transition-state theory on rev-vdW-DF2//r2SCAN+rVV10 run on Si(100) (2×1) surface with two H per dimer, one on each dimer atom, reaction Si-H* + ZrCl4 → Si-ZrCl3* + HCl (ligand exchange on a hydrogen-ended surface), cell cross-section 1.18 nm² parallel to the surface (remark: not checked against measurements; the products lie above the transition state) finished: lg(k/s⁻¹), adsorbed state → TS, at 300 °C = -0.4, lg(k/s⁻¹), adsorbed state → TS, at 400 °C = 1.6
transition-state theory on RPBE//r2SCAN+rVV10 run on otherwise adsorbate-free Si₀.₅Ge₀.₅(001) 2×1 surface, epitaxially strained to Si (−2.0%), reaction SiH3* → SiH2* + H* (decomposition of an adsorbed fragment; the group's H moves to a surface Si atom that is three or more bonds from its site, and its Si atom bonds to a surface Ge atom that is two bonds from its site) at the two atoms of one dimer (Si-SiH3 and Si-H), cell cross-section 2.36 nm² parallel to the surface (remark: r2SCAN+rVV10 missed its lab check on barriers; a spin crossing wasn't calculated; a state with two lone dangling bonds may have a lower, spin-polarized form; a structure isn't fully relaxed; one random arrangement of the alloy; the reference surface relaxed to a lower form) finished: log10[k(400 °C)/s⁻¹] = 3.5, log10[k(600 °C)/s⁻¹] = 5.6, log10[k(800 °C)/s⁻¹] = 6.9, log10[k(1000 °C)/s⁻¹] = 7.8